DFT results

Crystal & System & Method & Remark & Energy of the crystal that it was cut from relative to the bulk monoclinic (P21/c) phase [meV per cation] \\
\hline
unsupported (001) nanosheet comprising 6 cationic layers of orthorhombic Pca21-HfO2 & bulk P ∥ c, 4 H2O/face taken up in a 26 Å² cell, P+ and P− faces as cut & r²SCAN+rVV10 & not checked against measurements & 44.8 \\
unsupported (001) nanosheet comprising 6 cationic layers of orthorhombic Pca21-ZrO2 & polar axis c, with 1 × (3 O replaced by 2 N) on each face per 27 Å² cell, faces named by its polarization as cut & PBEsol on r²SCAN+rVV10 geometries & not checked against measurements & 52.3 \\
unsupported (001) nanosheet comprising 12 cationic layers of orthorhombic Pca21-Hf0.5Zr0.5O2 & bulk P ∥ c, alternating Hf/Zr planes, unpassivated, faces labeled by P as cut & one-shot HSE06 on r²SCAN+rVV10 orbitals and geometries & not checked against measurements & 66.7 \\